According to r2SCAN, Zr3CuO in Cmcm has a crystallographic density Dx of 7.14 g/cc, a formation energy with respect to competing phases of 8 meV per atom, a cohesive energy Ec of 6.04 eV per atom and a DOS at EF of 0.74 per eV per atom. At the DD-RSH-CAM with spin-orbit coupling level, strontium tellurate in Pbcn shows a computed VBM–CBM gap of 6.5 eV. At the r2SCAN level, ZrFe3Ge2(10-12) surface in P63/mmc shows an electron work function of 4.0 eV. At the learned potential, on a structure that it relaxed and DFT didn't level, Lu2IrIn(110) surface in Fm-3m shows an E_ads of CO (MLIP energy and geometry, no DFT relaxation) of -1.71 eV. At the r2SCAN level, Sc2Zr5O13(3-2-12) surface in R3 shows a surface formation energy of 1.1 J/m^2. According to r²SCAN+rVV10, Sr3Zn4Sn4 in Immm has a crystallographic density Dx of 5.80 g/cc, a formation energy with respect to competing phases of 20 meV per atom, a cohesive energy Ec of 2.92 eV per atom and a DOS at EF of 0.27 per eV per atom. At the G0W0 with the Wannier-Mott model (from r²SCAN) level, chalcopyrite MgSnAs2 shows an energy of the lowest-lying direct excitonic state at the G₀W₀+BSE level of 1.48 eV. At the r2SCAN level, Zr5BBi3(11-20) surface in P63/mcm shows a surface formation energy of 1.0 J/m^2. At the r²SCAN+rVV10 level, Ag3BiSe3(0001) surface in P-31m shows a surface formation energy of 0.3 J/m^2. At the HSE06 level, AgHg2GaS4 in I-42m shows an E_form of -0.4 eV per atom. According to r2SCAN, interstitial Cu in Th4Pd15Zn in P4/mmm (remark: with the framework broken) has an interstitial copper binding energy of -1.02 eV. At the r2SCAN level, Zr3Cu4Ge4 in Immm shows a volume per atom of 16 Å3/atom. At the r2SCAN level, HfZr3N4 in Pm-3m shows a B0 of 269 GPa. At the r2SCAN level, Na2Ag4In3 in P-3m1 shows a shear elastic modulus of 14 GPa and a tensile modulus of 38 GPa. According to r²SCAN+rVV10, YZr5N6 in C2/m has a volume per atom of 12 Å3/atom. According to r2SCAN, a neutral nitrogen-site vacancy (VN) in orthorhombic tritantalum pentanitride (N-rich conditions) has a defect formation enthalpy ΔHf of 2.9 eV.